{"compound": "(11-20)-oriented HfV3C4 surface", "space_group": "R-3m", "system": "6.0 Å thick film", "method": "HSE06", "calculated band-gap energy [eV]": 0.00}
{"compound": "BaIrAlO6", "space_group": "P312", "system": "(11-20) surface, 10.1 Å film", "method": "TM", "remark": "doubtful: the gap is so narrow that the bands may be crossed or inverted", "calculated direct band gap [eV]": 0.212}
{"compound": "Ti6ZnBi", "space_group": "Pm-3", "method": "optPBE-vdW", "N(E) within ~0.4 eV of EF [states/eV per atom]": 1.439}
{"compound": "(11-20)-oriented LiRuO3 surface", "space_group": "R-3c", "system": "7.6 Å thick film", "method": "HSE06", "N(E) within ~0.2 eV of EF [states/eV per atom]": 0.343}
{"compound": "MoNi2", "space_group": "Cmcm", "method": "GGA-PBEsol", "N(E) within ~0.2 eV of EF [states/eV per atom]": 0.563, "Voigt–Reuss–Hill shear modulus [GPa]": 95.93, "isotropic Young's modulus in the Voigt–Reuss–Hill (VRH) scheme [GPa]": 256.4, "Poisson's ratio (Hill)": 0.337, "polycrystalline longitudinal elastic wave velocity vl [km/s]": 6.258, "isotropic aggregate VS [km/s]": 3.106}
{"compound": "(11-20)-oriented LiTl2GaF6 surface", "space_group": "P-3m1", "system": "8.8 Å thick film", "method": "HSE06", "average nearest-neighbour interatomic distance [angstrom]": 2.038, "slab thickness d between the centres of the outermost atoms [angstrom]": 8.595, "shortest interatomic distance [angstrom]": 1.848}
{"compound": "Fe6Co3Pt4Ni3", "space_group": "Cmmm", "system": "Al substituting for Fe (next to 2 Co, 4 Fe, 2 Ni and 4 Pt), 1 in 12", "method": "GGA-PBEsol", "substitution energy E_sub [eV]": -1.43}
{"compound": "Ga4AlN3P2", "space_group": "C2", "system": "(100) surface, 11.5 Å film", "method": "HISS", "E_vac − E_VBM [eV]": 6.03}
{"compound": "HfSi2", "space_group": "C2/c", "system": "Ca substituting for Hf, 1 in 10", "method": "r²SCAN", "lattice parameter a [angstrom]": 3.678, "b-axis length [angstrom]": 14.81, "c-axis lattice parameter [angstrom]": 3.643, "average distance from the impurity site to the 10 nearest atoms [angstrom]": 2.847, "change in cell volume per atom [%]": 2.151}
{"compound": "(100)-oriented ordered Mg0.4Cd0.6Se0.4Te0.6 surface", "space_group": "I-4m2", "system": "6.7 Å thick film", "method": "WC", "E_vac − E_VBM [eV]": 5.56}
{"compound": "YRu2GeP", "space_group": "I4mm", "system": "neutral Ru vacancy, 25-atom cell", "method": "GGA-PBEsol", "N(E) within ~0.4 eV of EF [states/eV per atom]": 0.459}
{"compound": "CrB-type tantalum monoboride", "system": "titanium atom occupying a tantalum lattice site, site fraction 1/14", "method": "HSE06", "substitution energy E_sub [eV]": -0.36}
{"compound": "YAuCuIn", "system": "thin (110)-oriented layer, film thickness ~10 Å", "method": "MGGAC", "remark": "doubtful", "N(E) within ~0.2 eV of EF [states/eV per atom]": 0.507}
{"compound": "(100)-oriented Ag2Cu3 surface", "space_group": "P4/mmm", "system": "4.2 Å thick film", "method": "r²SCAN", "WF [eV]": 4.19}
{"compound": "EuMg2H6", "space_group": "P4/mmm", "system": "neutral hydrogen vacancy (14-fold site), 36-atom simulation cell", "method": "HSE06", "calculated E_gap (HOMO-LUMO) [eV]": 0.000, "maximum local spin moment [Bohr magnetons]": 6.726}
{"compound": "strontium dialuminate", "space_group": "C2/c", "expt.": "SrAl4O7 (C2/c): optical gap = 5.11 eV (powder, doped with 15% Dy3+, combustion synthesis, UV absorption)", "method": "SCAN+rVV10", "calculated width of the largest electronic gap close to EF [eV]": 4.324, "calculated E_gap (HOMO-LUMO) [eV]": 4.324}
{"compound": "Sc4AuZnGa2", "space_group": "R-3m", "system": "neutral scandium vacancy (next to 3 Au, 4 Ga and 1 Zn), relative to the pure elements, supercell of 32 atoms", "method": "r²SCAN", "E_f [eV]": 1.88}
{"compound": "Ca4Ir", "space_group": "I41/amd", "method": "r2SCAN+SOC", "N(E) within ~0.4 eV of EF [states/eV per atom]": 0.571}
{"compound": "(100)-oriented Sr3AsSb surface", "space_group": "Pmmn", "system": "9.5 Å thick film", "method": "HSEsol", "E_vac − E_VBM [eV]": 3.34}
{"compound": "Zr2Ti3Si4", "space_group": "P21/c", "system": "Ge substituting for Si (next to 1 Si, 5 Ti and 3 Zr), 1 in 16", "method": "HSE06", "N(E) within ~0.4 eV of EF [states/eV per atom]": 0.457}
{"compound": "In2Ga4P3Sb3", "space_group": "P3m1", "method": "r²SCAN", "lattice parameter a [angstrom]": 4.199, "c-axis lattice parameter [angstrom]": 20.71}
{"compound": "CoNi", "space_group": "P-3m1", "system": "neutral nickel antisite on the cobalt site, 36-atom host supercell, Ni-rich regime", "method": "r²SCAN", "E_f [eV]": 0.04}
{"compound": "(11-20)-oriented wurtzite cadmium(II) oxide surface", "space_group": "P63mc", "system": "5.4 Å thick film", "expt.": "CdO (Fm-3m): mean surface energy = 0.5 J/m² (rough surface enthalpy from heat of dissolution of powder, heat of solution calorimetry)", "method": "r²SCAN", "remark": "doubtful: it includes the strain energy of another functional's geometry", "E_surf [J/m2]": 0.98}
{"compound": "tantalum diboride", "space_group": "P-3m1", "system": "yttrium atom occupying a tantalum lattice site, site fraction 1/18", "method": "GGA-PBEsol", "substitution energy E_sub [eV]": -0.23}